Simulation summary

GGA-PBEsol run on hexagonal C6 Mo1 Nb1 W4 in P-6m2, No. 187 finished: ΔHf = -0.24 eV/atom
MS-PBEl run on hexagonal Cu2 Mg3 Sc3 in P-62m, No. 189 finished: ΔHf = -0.13 eV/atom
AM05 run on rhombohedral Ac1 Cs1 S1 Se1 in R3m, No. 160 finished: ΔHf = -1.77 eV/atom
BEEF-vdW run on trigonal Mg3 P2 in P-3m1, No. 164 finished: ΔHf = -0.66 eV/atom; vs observed: Mg3 P2 (Ia-3): formation enthalpy = -464.6 kJ/mol (298 K, relative to white phosphorus)
DFT-LDA run on AgBrCl in P21/m (remark: doubtful: it relaxed to a cell whose proportions differ from the given one's by over 8%) finished: ΔHf = -0.68 eV/atom
PET-OMat-S (machine-learned potential) run on rhombohedral Cd1 Pb4 S1 Te4 in R3m, No. 160 finished: ΔHf = -0.40 eV/atom
TM run on tetragonal Ag1 Au3 In2 Y2 in P-4m2, No. 115 finished: ΔHf = -0.62 eV/atom
GGA-PBEsol run on orthorhombic Pb6 S2 Se1 Te3 in Amm2, No. 38 finished: ΔHf = -0.41 eV/atom
DFT-LDA run on tetragonal ordered In0.8Al0.2Sb in I-4m2, No. 119 finished: ΔHf = -0.09 eV/atom
MACE-MPA-0+D3(BJ) (machine-learned potential) run on orthorhombic N4 Sc2 W1 in Fddd, No. 70 finished: ΔHf = -1.23 eV/atom
r²SCAN run on Al5P2SbAs2 in C2 finished: ΔHf = -0.58 eV/atom
r²SCAN run on rhombohedral Ni1 O3 Si1 in R3c, No. 161 finished: ΔHf = -2.07 eV/atom
DFT-LDA run on half-Heusler ZrPdSn finished: ΔHf = -0.87 eV/atom
r²SCAN run on tetragonal Pt1 Rh2 W3 in P4/mmm, No. 123 finished: ΔHf = -0.17 eV/atom
r²SCAN run on cubic Li8 Po3 Te1 in Pm-3m, No. 221 finished: ΔHf = -1.05 eV/atom
r²SCAN+D3(BJ) run on monoclinic In3 Mg2 Pd2 Sr1 in Cm, No. 8 finished: ΔHf = -0.57 eV/atom